Task: estimate the PET-OMat-S (machine-learned potential) result for PdNi2Sn in P4/mmm, #123.
Answer: c44 85.54 GPa, ν_H 0.323, polycrystalline longitudinal sound velocity 4.915 km/s, polycrystalline shear wave velocity 2.511 km/s and elastic-constant Debye temperature T_D 346.2 K

Task: estimate the PET-OMat-S (machine-learned potential) result for CaZr2Pt3 in P4/mmm, #123.
Answer: c44 24.31 GPa, ν_H 0.361, polycrystalline longitudinal sound velocity 3.719 km/s, polycrystalline shear wave velocity 1.736 km/s and elastic-constant Debye temperature T_D 213.0 K

Task: estimate the PET-OMat-S (machine-learned potential) result for La3IrCuNiAl3 in P-62m, #189.
Answer: c44 38.08 GPa, ν_H 0.339, polycrystalline longitudinal sound velocity 3.915 km/s, polycrystalline shear wave velocity 1.934 km/s and elastic-constant Debye temperature T_D 234.0 K

Task: estimate the PET-OMat-S (machine-learned potential) result for Cd3ZnSTe3 in R3m, #160.
Answer: c44 13.33 GPa, ν_H 0.326, polycrystalline longitudinal sound velocity 3.368 km/s, polycrystalline shear wave velocity 1.710 km/s and elastic-constant Debye temperature T_D 179.8 K

Q: What does MACE-MPA-0 (machine-learned potential) give for CoAu2SnIn in P3m1?
A: The c44 is 26.53 GPa, the ν_H is 0.358, the polycrystalline longitudinal sound velocity is 3.152 km/s, the polycrystalline shear wave velocity is 1.484 km/s and the elastic-constant Debye temperature T_D is 183.4 K.

Task: estimate the r2SCAN result for Cr4AgHgSe8 in F-43m.
Answer: c44 21.97 GPa, maximum atom-resolved spin moment 3.054 Bohr magnetons, ν_H 0.379, polycrystalline longitudinal sound velocity 3.973 km/s, polycrystalline shear wave velocity 1.754 km/s and elastic-constant Debye temperature T_D 209.7 K

Q: What does r2SCAN give for MgPo in F-43m?
A: The c44 is 16.03 GPa, the ν_H is 0.341, the polycrystalline longitudinal sound velocity is 3.007 km/s, the polycrystalline shear wave velocity is 1.477 km/s and the elastic-constant Debye temperature T_D is 148.3 K.

Q: What does SevenNet-l3i5 (machine-learned potential) give for Y3Cu2In3 in P-62m?
A: The c44 is 28.34 GPa, the ν_H is 0.372, the polycrystalline longitudinal sound velocity is 3.671 km/s, the polycrystalline shear wave velocity is 1.657 km/s and the elastic-constant Debye temperature T_D is 195.6 K.

Task: estimate the PET-OMat-S (machine-learned potential) result for Ir4Pt5 in I4/mmm, #139.
Answer: c44 122.2 GPa, ν_H 0.332, polycrystalline longitudinal sound velocity 4.328 km/s, polycrystalline shear wave velocity 2.171 km/s and elastic-constant Debye temperature T_D 293.3 K

Task: estimate the PET-OMat-S (machine-learned potential) result for IrTi4Al5 in P4/mmm.
Answer: c44 110.1 GPa, ν_H 0.258, polycrystalline longitudinal sound velocity 6.283 km/s, polycrystalline shear wave velocity 3.588 km/s and elastic-constant Debye temperature T_D 472.6 K

Q: What does SevenNet-0+D3(BJ) (machine-learned potential) give for Al3InS4F4 in P3m1, #156?
A: The c44 is 5.67 GPa and the ν_H is 0.316.

Task: estimate the r2SCAN result for HfMgTi2Sb2 in I4mm, #107 (lattice fixed to that of HfMgTi2Bi2).
Answer: c44 28.58 GPa, ν_H 0.278, polycrystalline longitudinal sound velocity 4.129 km/s, polycrystalline shear wave velocity 2.290 km/s and elastic-constant Debye temperature T_D 269.2 K

Q: What does PBEsol give for RhPb2 in Fm-3m, #225?
A: The c44 is 20.35 GPa, the ν_H is 0.369, the polycrystalline longitudinal sound velocity is 3.182 km/s, the polycrystalline shear wave velocity is 1.451 km/s and the elastic-constant Debye temperature T_D is 169.4 K.

Task: estimate the PET-OMat-S (machine-learned potential) result for NiAuCu2In8 in I4/mmm, #139.
Answer: c44 26.20 GPa, ν_H 0.313, polycrystalline longitudinal sound velocity 3.358 km/s, polycrystalline shear wave velocity 1.752 km/s and elastic-constant Debye temperature T_D 208.3 K

Q: What does PET-OMat-S (machine-learned potential) give for MnAgGa2Te4 in I-42m, #121?
A: The c44 is 20.95 GPa, the ν_H is 0.356, the polycrystalline longitudinal sound velocity is 3.068 km/s, the polycrystalline shear wave velocity is 1.451 km/s and the elastic-constant Debye temperature T_D is 153.4 K.

Task: estimate the PET-OMat-S (machine-learned potential) result for Mg2Hg3ZnS6 in P3m1, #156.
Answer: c44 16.88 GPa, ν_H 0.344, polycrystalline longitudinal sound velocity 3.902 km/s, polycrystalline shear wave velocity 1.901 km/s and elastic-constant Debye temperature T_D 218.9 K